CdFe2S4 (P-3m1) by r2SCAN meta-GGA -> total magnetic moment per atom 0.00 Bohr magnetons per atom